BaLuO6Br (space group P312), at 9 GPa by HSE06 -> calculated smallest direct gap 3.051 eV
CsScCdI6 (space group P312) by LDA (remark: doubtful) -> hole mass (harmonic mean over directions) 1.087 m_e
tetragonal AgHg₂InSe₄ (space group No. 121), -3% biaxial strain in the (001) plane by r2SCAN -> volume 28.3 Å³/atom
chalcopyrite cadmium silicon phosphide, at 2 GPa by r2SCAN (remark: without LO-TO splitting) -> top optical phonon 495 cm-1
Cu2CdPbS2Se2 (space group Fmm2) by PBEsol -> density of states within about 0.2 eV of the Fermi level 0.269 states/eV per atom
rhombohedral lead zirconate (space group No. 148) by r2SCAN+rVV10 -> calculated band gap 3.26 eV
monoclinic Ag₂PbZrS₂Se₂ (space group No. 5) by r2SCAN -> energy of formation -0.75 eV/atom
rhombohedral AgRhTe₂ (space group No. 166) by PBEsol -> volume 26.6 Å³/atom